{"compound": "Cs4Pb3GeSb4", "space_group": "Cm, no. 8", "method": "HSE06", "ρ [g/cm3]": 5.665, "mean distance to the closest neighbouring atom [Å]": 3.196, "length of lattice vector a [Å]": 29.19, "unit cell dimension b [Å]": 4.548, "unit-cell edge length c [Å]": 7.853, "conventional unit cell angle β [°]": 105.6}
{"compound": "Fe5Ag4Ni", "space_group": "Pmmm, no. 47", "method": "PBEsol", "ρ [g/cm3]": 9.445, "mean distance to the closest neighbouring atom [Å]": 2.557, "length of lattice vector a [Å]": 2.640, "unit cell dimension b [Å]": 3.847, "unit-cell edge length c [Å]": 13.32, "mean Ag–neighbor distance (12 nearest neighbors) [Å]": 2.692}
{"compound": "Ba3Ag4In2", "space_group": "C2/m, no. 12", "method": "r2SCAN", "ρ [g/cm3]": 6.451, "mean distance to the closest neighbouring atom [Å]": 3.056, "length of lattice vector a [Å]": 12.33, "unit cell dimension b [Å]": 4.986, "unit-cell edge length c [Å]": 9.649, "conventional unit cell angle β [°]": 111.4}
{"compound": "Hg4N2ICl", "space_group": "P63/mmc, no. 194", "method": "HSE06", "ρ [g/cm3]": 7.524, "mean distance to the closest neighbouring atom [Å]": 2.401, "length of lattice vector a [Å]": 6.606, "unit-cell edge length c [Å]": 11.59, "mean Cl–neighbor distance (6 nearest neighbors) [Å]": 3.303, "mean I–neighbor distance (6 nearest neighbors) [Å]": 3.469}